When the interface between Ag(001) and wolframite-type MgWO4(−111) is calculated with r2SCAN+rVV10 (remark: this method failed a lab check: a work of adhesion's change between two substrates), the reversible work per unit area to separate the interface into two free surfaces is 0.53 J/m^2, the adhesion energy Wad (capped at twice the metal's surface energy) is 0.53 J/m^2 and the contact angle (CA) is 126 degrees.